{"compound": "monoclinic HfO₂(1̄11) after fluorination to a coverage of 18.3 F/nm²", "system": "one impact of a neutral 35 eV Ar atom, incident along the normal, aimed at a point 0.1 Å from the middle of the widest gap between the top atoms, on a line that passes 1.73 Å from F 1.0 Å above the top and 1.85 Å from F 0.3 Å above the top, slab at 0 K, at the moment of the greatest force on the projectile", "method": "r2SCAN", "remark": "not checked against measurements; one trajectory, not a mean", "potential energy U, with U = 0 for the slab at rest and the projectile infinitely far away [eV]": 25.30}
{"compound": "a single Co adatom on Si(111), with one H on each top Si atom", "method": "HSE06//r2SCAN+rVV10", "remark": "the same calculation in r2SCAN+rVV10 missed its lab check on barriers; the adatom is metastable, as it's lower once it enters or rearranges the surface; it may sink or react before it hops; it lies within the top layers, so is no ordinary adatom", "Ea for hopping along the fast-diffusion direction [eV]": 0.852}
{"compound": "gas-phase reaction ZrF4(AsH3) → ZrF4 + AsH3", "method": "r2SCAN-D4//PBE0-D3(BJ)", "remark": "not checked against measurements", "ΔH_diss(298 K) of the bond [kJ mol⁻¹]": 26.5}
{"compound": "clean (111) surface of platinum", "system": "surface Pt atom (bonded to 9 Pt, and to O of the adsorbate; 0.1 Å above the adsorbate-free surface's top heavy atom; one of 5 alike) beside the adsorbed product of the step RuO4 → RuO3* + O*, coverage 0.94 per nm²", "method": "r2SCAN on r2SCAN+rVV10 geometries", "remark": "the program warned about the relaxation's electronic state; the product may have lower forms", "initial-state Bader charge of Pt (no core hole) [e]": 0.21, "Bader charge on Pt in the core-hole state, including the charge of the hole [e]": 0.21, "range of initial-state Pt 4f7/2 core-level shifts among like atoms (max − min) [eV]": 0.19}
{"compound": "reaction SiN(C(CH3)(NCH(CH3)2))(CH(CH3)2)* → iPr-amd* + Si* on Si-terminated NiSi2(111)", "system": "iPr-amd: N,N'-diisopropylacetamidinate", "method": "rev-vdW-DF2", "N–Si distance in the transition state, breaking bond [Å]": 3.01, "modulus of the imaginary harmonic frequency of the transition structure on a rigid slab [cm-1]": 61, "net QTAIM charge on the adsorbate in the transition state [e]": -0.48, "ΔE_ZPE‡ for the forward reaction [eV]": -0.07}
{"compound": "RuAl", "space_group": "No. 221", "system": "unsupported (111) film with a thickness of 0.78 nm, made, 9 atomic layers, both faces Al-terminated, with 6.5 Cl atoms/nm² adsorbed in an ordered layer on the top face, 300 K, current along [10-1]", "method": "PBEsol on rescaled r2SCAN geometries", "remark": "not checked against measurements", "ballistic electrical conductance per unit transverse length [G₀/nm]": 6.38, "ballistic electrical conductance divided by cross-section area [×10¹⁵ S/m²]": 0.639, "ballistic conductance per unit area relative to bulk": 0.466, "σ/σ_bulk (same constant τ)": 0.284, "ballistic conductance normalized to the clean-film value in the same crystallographic direction": 1.23}
{"compound": "a-Si₃N₄ surface bearing 4.3 NH₂ groups and 4.3 NH groups per nm²", "system": "MoCl5 adsorbed on a full inhibitor layer of benzoic acid (bound by PhCOOH + NH2* → C7H5O2* + NH3; 4.3 per nm²), less one molecule per cell,, 1.16 nm² cell, gas at 10 Pa", "method": "transition-state theory on rev-vdW-DF2//r2SCAN+rVV10", "remark": "not checked against measurements; one patch of a glass that a learned potential made; the slab has a lower form; with estimated vibrations", "log₁₀ of the equilibrium fractional surface coverage of the undissociated molecule at 400 °C, reactions excluded": -8.9}
{"compound": "amorphous Al2O3 with 7.2 OH per nm²", "system": "reaction W(CO)6 → W(CO)5* + CO at a full inhibitor layer of (dimethylamino)trimethylsilane (bound by SiMe3(NMe2) + H* → SiC3H9* + C2H7N; 2.7 per nm²), less one molecule per cell,, 1.11 nm² cell, gas at 10 Pa", "method": "transition-state theory on r2SCAN+rVV10", "remark": "not checked against measurements; one patch of a glass that a learned potential made; the slab has a lower form; with estimated vibrations", "log₁₀ of the net reaction rate per surface site (s⁻¹) at 150 °C, side reactions ignored": -11.3, "log₁₀ of the net reaction rate per surface site (s⁻¹) at 250 °C, side reactions ignored": -9.5, "log₁₀ of the net reaction rate per surface site (s⁻¹) at 350 °C, side reactions ignored": -8.2}
{"compound": "amorphous InGaZnO_x (In/Ga/Zn molar ratio 3/2/1)", "system": "O atom (bonded to 3 In; 3.07 Å from the defect) at an O vacancy (charge 0; the missing O was bonded to 2 In, 1 Ga and 1 Zn; nearest metals Zn at 1.7 Å, Ga at 1.7 Å, In at 2.6 Å, In at 3.0 Å and In at 3.7 Å)", "method": "r2SCAN", "remark": "not checked against measurements; a learned potential made the glass; with the core hole its sign may differ", "initial-state ΔBE(O 1s) vs. the O mean in the defect-free film [eV]": -0.42, "O 1s binding energy shift in the initial-state approximation, relative to the same atom without the defect [eV]": 0.10}
{"compound": "Al₀.₆₇Sc₀.₃₃N (wurtzite), B content 4.17% of cation sites", "system": "stress-free, one quasi-random Al30Sc16B2N48 cell", "method": "r2SCAN", "remark": "not checked against measurements", "lattice parameter a [Å]": 3.266, "unit-cell parameter c [Å]": 4.937}
{"compound": "step in which adsorbed CH₃C(C)C(C)CHCHCC and adsorbed O react to give adsorbed CH₂C(C)C(C)CHCHCC and adsorbed OH on Ru(0001)", "method": "rev-vdW-DF2", "remark": "this method missed its lab check", "activation energy relative to the separately adsorbed reactants [eV]": 1.31}
{"compound": "a-In-Ga-O (cation ratio In:Ga = 2:1)", "system": "In atom (neighbours O at 2.11, 2.17, 2.23, 2.26, 2.38 and 2.61 Å; H at 1.86 Å; nearest metal Ga at 3.00 Å; 1.86 Å from the defect) at an O vacancy holding one H (charge -1; as H on metal; the missing O was bonded to 2 In and 1 Ga; nearest metals In at 1.4 Å, In at 1.9 Å, Ga at 2.2 Å, In at 3.4 Å and In at 3.4 Å)", "method": "r2SCAN", "remark": "not checked against measurements; a learned potential made the glass; metals trap two of the electrons, and in HSE06 such forms are almost never as stable as charge +1; without the cell's charged background, about 0.2 eV higher per unit of positive charge; with the core hole its sign may differ", "initial-state ΔBE(In 1s) vs. the In mean in the defect-free film [eV]": -0.24, "In 1s binding energy shift in the initial-state approximation, relative to the same atom without the defect [eV]": 0.05}
{"compound": "amorphous InGaZnO_x (In/Ga/Zn molar ratio 1/3/2)", "system": "O atom (bonded to 2 Ga and 1 Zn; 3.16 Å from the defect) at an O vacancy (charge +2; the missing O was bonded to 2 Ga and 1 Zn; nearest metals Ga at 2.3 Å, Zn at 2.7 Å, Ga at 3.2 Å, Ga at 3.4 Å and Zn at 3.5 Å)", "method": "r2SCAN", "remark": "such values missed their lab check; a learned potential made the glass", "oxygen-17 quadrupolar coupling C_Q [MHz]": 5.42, "asymmetry parameter of the nuclear quadrupole interaction": 0.80}
{"compound": "hydroxylated α-cristobalite SiO₂(101) (4.9 OH/nm², single silanols)", "system": "etch step (*O)3SiH + HF(g) → (*O)3SiF + H2(g) (HF replacing H), 1.63 nm² cell", "method": "r2SCAN+rVV10", "remark": "this method missed its lab check on barriers", "reaction barrier measured from the adsorbed initial state [eV]": 1.72, "TS energy relative to isolated reactants [eV]": 1.03, "reverse barrier from the adsorbed products [eV]": 2.56}
{"compound": "gas-phase dissociation TiEtCl → TiEt + Cl", "method": "PBE0-D3(BJ)//ωB97X-D3(BJ)", "remark": "not checked against measurements", "dissociation energy at 0 K [eV]": 4.96}
{"compound": "initially bare amorphous InGaZnO4, after adsorbing 0.9 HCl per nm²", "system": "1.16 nm² cell", "method": "r2SCAN+rVV10", "remark": "one patch of a glass that a learned potential made", "mean atoms-in-molecules (AIM) charge by Bader partitioning for added H with O coordination number 1 [e]": 0.62, "average H-O distance for added H with 1 bonded O neighbors [Å]": 0.982}